Crystal & Case & Theory & Remark & Base-10 logarithm of the oxidized-TiN-to-SiO₂ uptake rate ratio at 150 °C & Base-10 logarithm of the oxidized-TiN-to-SiO₂ uptake rate ratio at 250 °C & Base-10 logarithm of the oxidized-TiN-to-SiO₂ uptake rate ratio at 350 °C \\
\hline
TiN(111), with a full layer of O in the places of the next N, and H on one O in three versus amorphous SiO2 with 4.1 OH per nm² & initial uptake of HfCl4 after the inhibitor butylphosphonic acid (100 Pa; a full layer wherever it stays), precursor at 10 Pa & transition-state theory on optB88-vdW//r2SCAN+rVV10 (no better than guessing on published processes) & r2SCAN+rVV10 missed its lab check on sticking probabilities; first steps on ideal surfaces, not a film's selectivity; one patch of a glass that a learned potential made; the slab has a lower form; this approach missed its lab check on selectivity; uptake on SiO2 may be too high; uptake on oxidised TiN is rough & 0.0 & 0.0 & 0.0 \\